BaGePd (#198); r2SCAN+D3(BJ); computed electronic band gap: 0.00 eV
CoGe2Ni (#31), (010) surface, thickness t = 15.9 Å; DFT (r2SCAN); computed electronic band gap: 0.00 eV